| crystal | space group | system | experiment | method | remark | result |
|---|---|---|---|---|---|---|
| Ag3 K1 Se2 | #12 | +1.5% biaxial strain in the (010) plane | - | PET-OMAD-S (machine-learned potential) | - | E_strain 1.735 meV/atom; direction-averaged in-plane stress σ_ip (positive for tension) 0.798 GPa |
| O6 Sn5 Zn1 | #99 | - | - | PBE+D3(BJ) | - | directionally averaged hole effective mass (harmonic mean) 1.263 m_0 |
| Mg2BrCl3 | C2/m | - | - | PBE+D3(BJ) | - | volume per atom 23.4 Å³/atom |
| Cd1 Pb1 Zn1 | #187 | at 8 GPa | - | rSCAN | - | DOS near E_F (about ±0.2 eV) 0.382 states/eV per atom |
| SnO2 | P3221 | - | SnO2 (rutile, P42/mnm): electronic permittivity = 3.9, refractive index = 2 (approximate) | GGA-PBE | - | ε_∞ (isotropic average) 4.235; isotropically averaged refractive index n(λ → ∞) 2.058 |
| Bi3SbSeTe5 | Pm | -2.4% uniaxial strain along [100] | - | PBE+D3(BJ) | - | E_strain 2.841 meV/atom; uniaxial stress (tension positive) -1.158 GPa |
| Ag1 O1 | #131 | - | - | SevenNet-l3i5 (machine-learned potential) | - | elastic stiffness coefficient c44 7.11 GPa; polycrystalline Poisson's ratio ν (Hill average) 0.458; polycrystalline longitudinal elastic wave velocity v_l 4.203 km s⁻¹; S-wave velocity of the polycrystalline material 1.166 km s⁻¹; Debye temperature (elastic) 159.8 K |
| Au1 Sn2 | #225 | - | - | GGA-PBEsol | - | DOS near E_F (about ±0.2 eV) 0.531 states/eV per atom; mean Fermi velocity ⟨v_F⟩ 9.644 10⁵ m/s |
| In2O3 | P-421c | - | In2O3 (Ia-3): formation enthalpy = -927.4 kJ/mol (298 K) | GGA-PBEsol | - | formation energy from the elements -1.47 eV per atom |
| Ag1 O3 W1 | #221 | - | - | WC | - | DOS near E_F (about ±0.2 eV) 0.225 states/eV per atom |
| Ga1 In1 Se2 | - | freestanding sheet, +1.6% uniaxial strain in its plane, at right angles to a shortest lattice vector, other dimensions held | - | PET-OMat-S (machine-learned potential) | without LO-TO splitting | highest-frequency Γ mode without LO–TO splitting 249 cm^-1 |
| Al2 Rh1 Ru1 | #225 | - | - | GGA-PBE | - | softest optical mode frequency at q = 0 (negative if unstable) 208.0 cm^-1 |
| rutile TiO2 | P42/mnm | - | - | SevenNet-l3i5+D3(BJ) (machine-learned potential) | - | E − E(P3121) -123.1 meV/atom |
| B1 N2 Sc1 | #156 | - | - | GGA-PBEsol | - | directionally averaged hole effective mass (harmonic mean) 0.970 m_0 |
| Ta3Al3C5 | P63/mmc | - | - | SevenNet-l3i5 (machine-learned potential) | - | elastic stiffness coefficient c44 88.07 GPa; polycrystalline Poisson's ratio ν (Hill average) 0.325; polycrystalline longitudinal elastic wave velocity v_l 5.900 km s⁻¹; S-wave velocity of the polycrystalline material 3.002 km s⁻¹; Debye temperature (elastic) 446.4 K |
| WMo3Se8 | P-6m2 | - | - | rev-vdW-DF2 | - | volume per atom 20.5 Å³/atom |